Calculated properties

the reactant-side complex (gas-phase oxidative addition, RhCl3 + PH3 → RhH(PH2)Cl3) (singlet) was studied in ωB97X-D3(BJ), where its net Hirshfeld charge on the first reactant moiety equals -0.39 e.